dicopper tin trisulfide (010) [Cc] on tricalcium tungstate (010) [P2$_1$/c] / r2SCAN+rVV10 / W$_{sep}$: 1.17 J m⁻² / shortest film–substrate distance: 1.98 angstrom / interfacial dipole: 1.45 eV